Hf3Co2Zn3 [P-62m] by DFT (PBEsol) (remark: without LO-TO splitting) → highest-frequency Γ mode without LO–TO splitting 213 cm⁻¹
ScIn2N3 [P3m1], neutral indium vacancy (site 2 of 2), 24-atom cell, μi = μi(pure element) by DFT (PBEsol) (remark: doubtful: the cell isn't fully relaxed) → E_f 6.43 eV